H-transfer step from adsorbed CH3CH2CHCH2 to the Ru(0001) surface, CH3CH2CHCH2* → CH3CHCHCH2* + H* by r²SCAN+rVV10//rev-vdW-DF2 (remark: not checked against measurements) -> reaction energy relative to isolated adsorbed species, without coadsorbate interactions -0.43 eV
the reaction CHCHCHCHC* + O* → CHCCHCHC* + OH* on W(110) by RPBE//rev-vdW-DF2 (remark: not checked against measurements) -> reaction energy relative to isolated adsorbed species, without coadsorbate interactions 0.49 eV
Mo(CH3NCH2)* → Mo* + CH3NCH2* on the Mo(321) surface by r²SCAN+rVV10//rev-vdW-DF2 (remark: this method puts whole depositions too far uphill) -> reaction energy relative to isolated adsorbed species, without coadsorbate interactions 0.06 eV
clean Cu(111) surface, reaction Hf(NMe2)4 → C8H23HfN4* + H* (by C-H scission; Hf(NMe2)4 = tetrakis(dimethylamido)hafnium) at a full inhibitor layer of thiophene (bound by thiophene → C4H3S* + ½ H2; 4.7 per nm²), less one molecule per cell,, 1.48 nm² periodic slab model by rev-vdW-DF2//r²SCAN+rVV10 (remark: not checked against measurements; a product has no bond to the surface, and might desorb) -> energy change of reaction from isolated reactants to adsorbed products 0.19 eV
a-Al2O3 with a surface OH coverage of 7.2 per nm², reaction OctSH → C8H17S* + H* (by S-H scission; OctSH = 1-octanethiol), 2.22 nm² periodic slab model by r²SCAN+rVV10 (remark: not checked against measurements; one patch of a glass that a learned potential made; the slab has a lower form) -> energy change of reaction from isolated reactants to adsorbed products -0.71 eV
reaction Ir(CH2CHCHCH2)(Cp)* + O* → Ir(Cp)* + CH2CHCH(CH2)O* on Ir(111) by r²SCAN+rVV10//rev-vdW-DF2 (remark: this method puts whole depositions too far uphill) -> reaction energy relative to isolated adsorbed species, without coadsorbate interactions -2.91 eV
the reaction cyclo[CH(SiI2)CHCHCHCH]* → cyclo[CH(SiI)CHCHCHCH]* + I* on Si-terminated hexagonal MoSi2(10-11) by r²SCAN+rVV10//rev-vdW-DF2 (remark: not checked against measurements; the surface itself rearranges) -> reaction energy relative to isolated adsorbed species, without coadsorbate interactions -1.14 eV
amorphous SiO2 with 4.1 OH per nm², reaction O-H* + Ru(EtCp)2 → O-Ru(EtCp)* + EtCpH (Ru(EtCp)2 = bis(ethylcyclopentadienyl)ruthenium) at a full inhibitor layer of methanesulfonic acid (bound by MeSO3H + OH* → CH3SO3* + H2O; 3.4 per nm²), less one molecule per cell,, 1.45 nm² cell by r²SCAN+rVV10 (remark: not checked against measurements; one patch of a glass that a learned potential made; the slab has a lower form) -> energy change of reaction from isolated reactants to adsorbed products 1.09 eV, ΔE_rxn (separated reactants → separated products) 1.69 eV
SiH4_ad → SiH3_ad + H_ad on TiSi2(021) (C49 phase, Si termination, axes b > c > a) by optB88-vdW//rev-vdW-DF2 (remark: not checked against measurements) -> reaction energy relative to isolated adsorbed species, without coadsorbate interactions -1.08 eV
dimerized Si(100)-(2×1) surface saturated with one H atom per dimer atom, reaction Si-H* + SiCl4 → Si-SiCl3* + HCl, 1.18 nm² periodic slab model by rev-vdW-DF2//r²SCAN+rVV10 (remark: not checked against measurements; other bonds change too) -> energy change of reaction from isolated reactants to adsorbed products 0.17 eV, ΔE_rxn (separated reactants → separated products) 0.35 eV, reaction energy for desorption of the gaseous product 0.18 eV
hydroxylated m-HfO2(-111), OH_t = 2.3 nm⁻² and OH_br = 2.3 nm⁻² (t = terminal, br = bridging), reaction O-H* + Si(nPr)Cl3 → O-Si(nPr)Cl2* + HCl (first ligand exchange), 1.31 nm² simulation cell by RPBE//r²SCAN+rVV10 (remark: not checked against measurements) -> ΔE_rxn from the separated reactants to the separated products -0.04 eV, E_rxn at the most stable site found (separated products vs. separated reactants) 0.28 eV, pre-desorption reaction energy, from separated reactants to adsorbed products -0.02 eV, energy cost of desorbing the gaseous product from the surface -0.02 eV
H-transfer step from adsorbed CH3NC(CH3)NCH2 to the Rh(111) surface, CH3NC(CH3)NCH2* → CH3NC(CH3)NCH* + H* by optB88-vdW//rev-vdW-DF2 (remark: not checked against measurements) -> reaction energy relative to isolated adsorbed species, without coadsorbate interactions 0.07 eV